{"formula": "HfNb₅CN₅", "sg": "P3m1", "xc": "r2SCAN meta-GGA", "cell volume per atom [A^3/atom]": 11.0}
{"formula": "berndtite (tin(IV) sulfide)", "sg": "P-3m1", "xc": "optB88-vdW", "bulk elastic modulus [GPa]": 37, "experimental value": "bulk modulus 27.9 GPa"}
{"formula": "RbNaO8I2", "sg": "R3m", "xc": "PBE0@PBE", "calculated band-gap energy [eV]": 5.21}
{"formula": "fluorite-type platinum dialuminide", "xc": "DFT (PBEsol)", "DOS within ~0.2 eV of EF [states/eV per atom]": 0.390, "mean carrier speed at the Fermi energy [10⁵ m/s]": 9.970, "VRH shear modulus G [GPa]": 41.45, "isotropic Young's modulus in the Voigt–Reuss–Hill (VRH) scheme [GPa]": 113.1, "elastic stiffness coefficient c11 [GPa]": 185.2, "elastic stiffness coefficient c12 [GPa]": 115.5}
{"formula": "Ta2Nb3C2N3", "sg": "Amm2", "case": "+1% biaxial strain in the (001) plane", "xc": "r2SCAN meta-GGA", "d_max from N to its first coordination shell [angstrom]": 2.295, "εzz (z normal to the (001) plane) [%]": -0.573}
{"formula": "Ga₆AlSb₃As₄", "sg": "R3m", "xc": "PET-OMat-S (machine-learned potential)", "formation enthalpy [eV/atom]": -0.24}
{"formula": "SnCd3Se2Te2", "sg": "P4mm", "case": "-0.8% uniaxial strain along [110]", "xc": "DFT (PBE)", "DOS within ~0.2 eV of EF [states/eV per atom]": 0.255}
{"formula": "Al4PAs3", "sg": "Cm", "case": "-2.25% biaxial strain in the (001) plane, other dimensions held", "xc": "MACE-MPA-0+D3(BJ) (machine-learned potential)", "strain energy Es [meV atom⁻¹]": 14.11, "average of the two in-plane principal stresses (tension taken as positive) [GPa]": -4.675}